- WMoSeTe3 (Pm, #6), biaxial ε∥ = +2%, (001) plane: LDA density of states within about 0.4 eV of the Fermi level 0.362 states/eV per atom
- TaMoSn2S8 (Pmm2, #25), biaxial ε∥ = +1%, (010) plane: LDA density of states within about 0.4 eV of the Fermi level 0.429 states/eV per atom
- PdAu4Cu3Sn4 (C2/m, #12), +1.6% [010] uniaxial strain: PBE density of states within about 0.4 eV of the Fermi level 0.353 states/eV per atom, energy relative to the unstrained cell 1.479 meV/atom, uniaxial stress, positive in tension 1.492 GPa
- Al4B4N5As3 (P3m1, #156): PBE density of states within about 0.4 eV of the Fermi level 0.123 states/eV per atom
- HfZrNb2O8 (Pm), +1.5% uniaxial strain along [001]: PBE (remark: doubtful) density of states within about 0.4 eV of the Fermi level 0.419 states/eV per atom
- InAgO (P-42m, #111): PBEsol density of states within about 0.4 eV of the Fermi level 0.218 states/eV per atom
- Ti4IrNi3Si4 (Pm, #6): PBEsol density of states within about 0.4 eV of the Fermi level 0.614 states/eV per atom
- Co4GeSi3 (P21): PBE density of states within about 0.4 eV of the Fermi level 0.399 states/eV per atom
- TaW3S8 (Pmm2, #25), -3% equibiaxial strain in (010), other strain components zero: r²SCAN+D3(BJ) density of states within about 0.4 eV of the Fermi level 0.252 states/eV per atom, energy relative to the unstrained cell 33.12 meV/atom, mean in-plane stress, positive in tension -10.22 GPa
- HfZrTiN3 (P-3m1, #164), P-3m1 configuration, 0% heteroatomic pairs: PBE density of states within about 0.4 eV of the Fermi level 0.338 states/eV per atom
- NbMoN2 (Cm, #8): revPBE density of states within about 0.4 eV of the Fermi level 0.379 states/eV per atom
- NiIn2O4 (Fd-3m): r2SCAN density of states within about 0.4 eV of the Fermi level 0.456 states/eV per atom, spin polarisation near the Fermi level -98.94 %, largest spin moment on one atom 1.607 μB
- RuIr2NbO8 (Cmm2, #35), -1.6% [001] uniaxial strain: vdW-DF-cx density of states within about 0.4 eV of the Fermi level 0.448 states/eV per atom, largest spin moment on one atom 0.001 μB
- Ir5Ni3Ge4 (Pmm2, #25): r2SCAN density of states within about 0.4 eV of the Fermi level 0.549 states/eV per atom
- MnS2 (Fd-3m), +0.75% uniaxial strain along [111]: PBE density of states within about 0.4 eV of the Fermi level 0.348 states/eV per atom, spin polarisation near the Fermi level -12.73 %, largest spin moment on one atom 2.774 μB; vs experiment: unstrained MnS2 (Pa-3): ordered moment = 5 μB (for Mn, 4.2 K)
- MnFe2 (C2/m, #12): rSCAN (remark: doubtful) density of states within about 0.4 eV of the Fermi level 0.858 states/eV per atom, largest spin moment on one atom 2.258 μB
- Li3FeN2 (Ibam), +1% uniaxial strain along [010]: PBEsol density of states within about 0.4 eV of the Fermi level 0.368 states/eV per atom, spin polarisation near the Fermi level -32.93 %, largest spin moment on one atom 0.646 μB, energy relative to the unstrained cell 0.452 meV/atom, uniaxial stress, positive in tension 2.360 GPa
- ScTi3Al12 (P4mm, #99): r2SCAN density of states within about 0.4 eV of the Fermi level 0.321 states/eV per atom
- IrNi5Cu2Al8 (Cmmm, #65): PBE density of states within about 0.4 eV of the Fermi level 0.363 states/eV per atom
- Mg2Pd (P6_222, #180): LDA density of states within about 0.4 eV of the Fermi level 0.350 states/eV per atom
- MoCu5 (R-3c): WC density of states within about 0.4 eV of the Fermi level 0.790 states/eV per atom
- LiFe2ZnAs2 (Pmma), +2% biaxial strain in the (001) plane: r2SCAN density of states within about 0.4 eV of the Fermi level 0.475 states/eV per atom
- CuCdO2 (P4/nmm): PBE density of states within about 0.4 eV of the Fermi level 0.416 states/eV per atom
- NiMnSSe (R3m, #160): PBEsol density of states within about 0.4 eV of the Fermi level 0.599 states/eV per atom, largest spin moment on one atom 3.230 μB
- Ba3RuMn2O9 (R3m): PBE density of states within about 0.4 eV of the Fermi level 0.288 states/eV per atom, spin polarisation near the Fermi level -70.33 %, largest spin moment on one atom 2.506 μB
- HfZrH4 (P4/mmm, #123): PBEsol (remark: doubtful: the cells may differ in a second way, such as a distortion that only some of them made, so their differences needn't come from the stated change) density of states within about 0.4 eV of the Fermi level 0.229 states/eV per atom, energy relative to the R-3m order -6.567 meV/atom
- Ta4AlC3 MAX phase: r²SCAN+SOC density of states within about 0.4 eV of the Fermi level 0.294 states/eV per atom
- Ga2AlN2As (P3m1, #156): r²SCAN+D3(BJ) density of states within about 0.4 eV of the Fermi level 0.092 states/eV per atom
- WMoSe2Te2 (Pm, #6), +1% [100] uniaxial strain: TPSS density of states within about 0.4 eV of the Fermi level 0.308 states/eV per atom
- Nb7WCN5 (Amm2): PBE density of states within about 0.4 eV of the Fermi level 0.420 states/eV per atom
- In6GaSb7 (R3m, #160): PBE (remark: doubtful) density of states within about 0.4 eV of the Fermi level 0.057 states/eV per atom
- Cu6SeS5 (Cm, #8), biaxial ε∥ = -0.8%, (010) plane: PBEsol density of states within about 0.4 eV of the Fermi level 0.353 states/eV per atom, energy relative to the unstrained cell 1.241 meV/atom